Crystal  Symmetry  Method  Wavenumber of the lowest-lying optical phonon at the Brillouin zone centre (negative if imaginary) [cm⁻¹]  Directionally averaged lattice thermal conductivity κ_L at 300 K [W/m·K]  κ_L perpendicular to c at 300 K [W/m·K]  Lattice thermal conductivity κ_L along c at 300 K [W/m·K]  Average κ_L at 300 K (isotopically pure) [W/m·K]
ScAlN2  P-4m2, #115  DFT (PBEsol)  268.9  83.30  96.60  56.70  83.36